compound  space group  system  theory  hydrolysis reaction energy ΔE for CH4 generation [eV per H₂O]
Al2CS  I-42d  anion: C  r2SCAN  -3.06
Hf3AlC  Cmcm  anion: C  r2SCAN  -2.37